formula  symmetry  case  method  remark  result
Cd5HgS3Te2Se  Cm  -  r2SCAN meta-GGA  -  density 5.665 g/cm³; mean distance to the nearest neighbour 2.613 Å; lattice constant a 16.10 Å; lattice constant b 4.367 Å; lattice constant c 10.32 Å; β of the conventional cell 105.6 °
Al3 La1 Sc2  #123  (110) surface, 9.8 Å thick  DFT-LDA  -  work function 3.31 eV
rock-salt HfN  #225  Ag on the Hf site (AgHf), substituted fraction x = 1/27  HISS  doubtful  density of states within about 0.4 eV of the Fermi level 0.206 states/eV per atom
Ag1 P1 S4 Zn1  #82  -  DFT (PBEsol)  without LO-TO splitting  top optical phonon 526 cm-1
Al1 C2 Hf1 Nb2  #194  Cr on the Nb site (CrNb), dopant: Cr, 8.33%  DFT (PBEsol)  -  density of states within about 0.4 eV of the Fermi level 0.341 states/eV per atom; spin polarisation near the Fermi level 8.07 %; net spin moment of the cell 1.579 μB; largest spin moment on one atom 1.263 μB
Ga1 N1 Zr3  #63  (110) surface, 12.9 Å thick  r²SCAN+D3(BJ)-ATM  -  work function 3.31 eV
AgIn2SbSe2  I-4m2  -  r2SCAN meta-GGA  -  density 5.608 g/cm³; mean distance to the nearest neighbour 2.684 Å; mean distance from Ag to its 4 nearest neighbours 2.659 Å
Al1 Cu4 La2 Sn3  #21  Zn on the Sn site (ZnSn) (4-fold site), substituted fraction x = 1/9  optB88-vdW  doubtful: it includes the strain energy of another functional's geometry  substitution energy 0.25 eV
wolframite-type MgWO4  P2/c  V substituting for Mg, 1 in 4  r2SCAN meta-GGA  -  lattice constant a 4.673 Å; lattice constant b 5.687 Å; lattice constant c 4.954 Å; mean distance from the doped site to its 6 nearest neighbours 2.070 Å; change in volume per atom 0.254 %
Cu1 Ru3 Y2  #166  -  r2SCAN meta-GGA  -  density of states within about 0.4 eV of the Fermi level 0.919 states/eV per atom
As2 Sc5 Se2  #64  vanadium on the Sc site (next to 4 As and 2 Se), substituted fraction x = 1/20  rev-vdW-DF2  -  density of states within about 0.4 eV of the Fermi level 0.750 states/eV per atom
Ga8Te3Se5  Cm  -  r²SCAN+D3(BJ)  -  hole mass (harmonic mean over directions) 0.302 m_e
As2 Ba1 Li2  #139  (100) surface, 11.2 Å thick  r2SCAN meta-GGA  -  surface energy 0.89 J/m2
Co1 Sn4  #68  (110) surface, 10.9 Å thick  HSEsol  -  calculated band gap 0.00 eV
Ge2 Si1 Sn1  #21  Pb on the Si site (PbSi) (site 2 of 2), dopant: Pb, 16.7%  r2SCAN meta-GGA  -  calculated widest gap near the Fermi level 0.208 eV; calculated gap between filled and empty levels 0.208 eV
Ge4 Si1 Sn1  #119  (100) surface, 4.1 Å film with H-terminated surfaces  MS1  -  ionization energy 4.87 eV